With r²SCAN+rVV10, we obtain for SbSiTe₄ in P6₃/mmc a volumetric mass density of 6.15 g cm⁻³, a formation energy ΔEcp relative to the most competing phases of 196 meV/atom, an energy of cohesion of 2.86 eV atom⁻¹ and a DOS at the Fermi level of 0.48 per eV per atom.